First-principles data

2H-MoTe2 (space group P63/mmc), sheet, 2 layers; rev-vdW-DF2; mean distance to the nearest neighbour 2.729 Å; height between the outermost atoms 10.65 Å; mean spacing of the layers 7.026 Å